Calculated properties

According to r2SCAN meta-GGA, the (111) face of strontium oxide SrO in Fm-3m (O termination, Sr site 1.09 Å deeper than the outermost atom, 17.9 Å slab with Sr-terminated back face, cleaved at a 1.49 Å interplanar gap, geometry optimized with 1×1 periodicity) (remark: may depend on the slab's thickness) has an atomic displacement along the outward surface normal from the bulk-truncated position of 0.11 Å, an in-plane displacement from the bulk position of 0.00 Å, a Bader charge of 1.56 e, a minimum Sr-O distance of 2.373 Å and a site-resolved magnetic moment of 0.01 Bohr magnetons.